DFT results

| crystal | system | method | remark | result |
|---|---|---|---|---|
| amorphous SiO2 with 4.1 Si-CH3 per nm² | band of the symmetric Si-C stretch of CH3 bonded to Si (one mode per cell), 1.5 nm² cell | r2SCAN+rVV10 | not checked against measurements; one small patch, and a learned potential made the glass; less sure, as it couples to atoms that were held | infrared intensity (per cell, field normal to the surface) 2.0 km/mol |
| otherwise H-covered Si(111) | band of the antisymmetric Si-Cl stretch of Cl bonded to Si (one mode per cell) at the reacting site after the step SiHCl3(g) → SiHCl2* + Cl* (at two neighbouring top atoms (bare Si and bare Si)), 1.2 nm² cell | PBEsol | not checked against measurements; the product may have lower forms; rough, from few k-points | infrared intensity (per cell, summed over both in-plane directions) 120 km/mol |